First-principles data

We ran LDA on NH6AsO4 [I-42d, tetragonal] and found that its ion-clamped dielectric constant is 2.66.
We ran an optimally tuned hybrid with spin-orbit coupling on sulvanite Cu3VS4 [P-43m, cubic] (geometry optimized with r2SCAN) and found that its theoretical direct gap Eg^dir is 2.55 eV.